DFT-LDA predicts that polar orthorhombic (Pca21) Hf0.5Zr0.5O2 with Y on 6.25% of the cation sites and P on 6.25% of the cation sites (stress-free, one quasi-random Hf14Zr14Y2P2O64 cell, single domain, axis 1 the long one and 3 along the polarization as counted from fluorite) (remark: not checked against measurements; functionals disagree widely) has a piezoelectric constant d33 of -1.1 pm/V and a piezoelectric constant d33,f of a clamped film (along c) of -2.57 pm/V. DFT-LDA gives Ho-substituted polar orthorhombic Hf0.5Zr0.5O2 with Ho on 18.8% of cation sites and 4.69% of the O sites vacant to compensate it (stress-free, one quasi-random Hf13Zr13Ho6O61 cell, single domain, axis 1 the long one and 3 along the polarization as counted from fluorite) (remark: not checked against measurements; the polar phase is strongly distorted; a more distorted form of the stress-free polar phase is lower; functionals disagree widely) a piezoelectric constant d33 of -1.5 pm/V and a piezoelectric constant d33,f of a clamped film (along c) of 1.53 pm/V.